Simulation summary

- α-cristobalite SiO2(101) with 4.9 Q³ silanols/nm², N atom (in C4H12NSi; bonded to 2 C and Si; accepting an H bond from O) of the adsorbed product of the step O-H* + SiMe2(NMe2)2 → O-SiMe2(NMe2)* + HNMe2, adsorbate coverage of 0.61 per nm²: PBEsol ΔSCF on r2SCAN+rVV10 geometries (remark: not checked against measurements; the product may have lower forms) nitrogen 1s core-level shift (CLS) vs. the N atom with 2 C and one Si as nearest neighbours in the free SiMe2(NMe2)2 molecule 0.90 eV